Sn_2 supported on β-Si₃N₄ (101̄0) with 4.5 NH₂ per nm² and 4.5 NH per nm², unreacted on the surface
functional: r2SCAN+rVV10
remark: this method missed its lab check; may include a change of the surface itself
energy difference between heaped or upright and flat-lying structures (former minus latter): 0.58 eV

supported Sb_6 cluster on bare ZrN(100), unreacted on the surface
functional: r2SCAN+rVV10
remark: this method missed its lab check; the program warned about an electronic state; the flat form isn't level
energy difference between heaped or upright and flat-lying structures (former minus latter): 0.28 eV

2-atom Co nanocluster on the (101) face of α-cristobalite SiO₂ carrying 2.4 Me3SiO groups/nm² and 2.4 OH groups/nm², unreacted on the surface
functional: DFT (PBEsol)
remark: the same calculation in r2SCAN+rVV10 missed its lab check; an atom lies within the surface; may include a change of the surface itself; rests on an intact structure that is metastable against reacting with the surface
energy difference between heaped or upright and flat-lying structures (former minus latter): 0.02 eV

Zn_6 adsorbed on pristine rutile TiO₂(110), unreacted on the surface
functional: HSE06+D3(BJ)//r2SCAN+rVV10
remark: the same calculation in r2SCAN+rVV10 missed its lab check; the program warned about an electronic state; depends on the slab's thickness; the flat form isn't level
energy difference between heaped or upright and flat-lying structures (former minus latter): 0.10 eV